Simulation summary

Crystal  Space group  Case  Theory  Result
ordered ZnTe₀.₅S₀.₅  P4̄m2  -  DFT (PBE)  volumetric mass density 4.897 g/cm³; mean distance to the closest neighbouring atom 2.473 Å; a-axis lattice constant 4.121 Å; lattice parameter c 5.799 Å; average nearest-neighbor distance around Te (CN = 4) 2.625 Å
Cs₂CdPbF₆  Fm3̄m  m/n superlattice, m = 1, n = 1  DFT (PBEsol)  volumetric mass density 5.829 g/cm³; mean distance to the closest neighbouring atom 2.458 Å; a-axis lattice constant 9.272 Å; average nearest-neighbor distance around Pb (CN = 6) 2.405 Å; average nearest-neighbor distance around Cd (CN = 6) 2.231 Å